1. (110)-oriented Ru3Ag surface (P4/mmm), 5.7 Å thick layer: MACE-MPA-0 (machine-learned potential) specific surface energy 2.11 J/m²